Calculated properties

formula & symmetry & case & functional & remark & VBM depth below vacuum [eV] \\
\hline
Ga3AlN4 & P3m1 & (11-20) surface, 7.9 Å film & AM05 & - & 5.64 \\
HfZrS₄ & P2/m, #10 & 2D sheet, 3 layers thick & HSE06@PBE & - & 6.87 \\
(110)-oriented cubic BN surface & - & 8.9 Å thick & GGA-PBE & - & 6.67 \\
(010)-oriented Al₅PAs₄ surface & Cm, #8 & 4.0 Å thick & GGA-PBEsol & - & 5.72 \\
(010)-oriented In₂GaSb₃ surface & Imm2, #44 & 13.5 Å thick & GGA-PBEsol & - & 4.46 \\
(110)-oriented cubic BAs surface & - & 15.3 Å thick & GGA-PBEsol & - & 5.12 \\
Sn₃SSe₅ & - & 2D sheet & HSE06@PBE & doubtful & 6.36 \\
(112̄0)-oriented GaBSb₂ surface & R3m, #160 & 8.0 Å thick & r²SCAN & - & 4.82 \\
GeBrI & P3m1, #156 & 2D sheet, 2 layers thick & LDA+SOC & doubtful & 5.68 \\
LiOH & P4/nmm, #129 & 2D sheet, 1-layer slab & GGA-PBE & - & 5.08 \\
(101̄0)-oriented 4H-SiC surface & P6₃mc, #186 & 8.0 Å slab, dangling bonds saturated with H & GGA-PBE & - & 5.02 \\
Sb₂SeTe₂ & R3m, #160 & 2D sheet, 1-layer slab & HSE & doubtful & 5.64 \\
(112̄0)-oriented Zn₂SeTe surface & P3m1, #156 & 8.4 Å thick & PBEsol+D3(BJ) & - & 5.55 \\
Ga2O3 & - & (100) film, about 12 Å thick & DFT-LDA & - & 7.38 \\
(010)-oriented GeSnO₄ surface & Cmmm, #65 & 13.3 Å thick & HSE06@PBE & - & 8.78 \\
(112̄0)-oriented In₃NPAs surface & P3m1, #156 & 8.0 Å thick & GGA-PBE & - & 5.16 \\
(112̄0)-oriented CuInSTe surface & R3m, #160 & 6.3 Å thick & GGA-PBEsol & - & 4.77 \\
(112̄0)-oriented In₃Al₂PAs₄ surface & R3m, #160 & 8.4 Å thick & SCAN & - & 5.36 \\
(010)-oriented monoclinic HfO₂ surface & P2₁/c, #14 & 7.8 Å thick & RPBE & - & 3.64 \\
ZrSeTe & R3m, #160 & 2D sheet, 3 layers thick & rSCAN & - & 5.84 \\
(110)-oriented chalcopyrite AgGaS₂ surface & - & 8.2 Å thick & PBE0@PBE & - & 7.22 \\
WSeTe & P6₃mc, #186 & 2D sheet, 2 layers thick & rev-vdW-DF2 & doubtful & 5.53 \\
CdHg4S5 & Imm2 & (100) surface, 4.2 Å film & r²SCAN & - & 5.82 \\
(112̄0)-oriented BaSrZnAs₂ surface & P3m1, #156 & 4.4 Å thick & DFT-LDA & - & 2.69 \\